Calculated properties

Crystal & Space group & Method & Local magnetic moment on Ce [μ_B] \\
\hline
OsCeNaH$_{6}$ & F$\bar{4}$3m & r2SCAN & 0.95 \\